Calculations on intermetallic VCrNi8 [P4/m] with HSE06 hybrid DFT yield a ΔHf of 0.21 eV per atom. Calculations on YRh2PtB (yttrium rhodium platinum boride) [P4/mmm] with r2SCAN-L yield a ΔHf of -0.84 eV per atom. With MS0, we obtain for RbCu3SSe [P3m1] a ΔHf of -0.49 eV per atom. Calculations on RuAl7 [P-1] with PET-OMAD-S (machine-learned potential) yield a ΔHf of -0.20 eV per atom. With PET-OMat-S (machine-learned potential), we obtain for Mg5Cu3 [Cmmm] a ΔHf of -0.04 eV per atom. With HSE06 hybrid DFT, we obtain for intermetallic MgScPdCu [F-43m] a ΔHf of -0.58 eV per atom. Calculations on intermetallic CuAuAgIn [I-4m2] with MACE-MPA-0 (machine-learned potential) yield a ΔHf of -0.05 eV per atom. With PET-OMat-S (machine-learned potential), we obtain for RuAsSe [P2_1/c] a ΔHf of -0.40 eV per atom.